DFT results

r2SCAN run on LaIr2Al9 (I41/amd) finished: volume = 16.7 Å³/atom
r2SCAN run on ordered Ba0.5Ca0.5S (#123) finished: theoretical band gap = 2.60 eV